Computed values

Within GGA-PBEsol, TlCu3SeS (C2/m) is found to have an average volume per atom of 18.1 Å3/atom.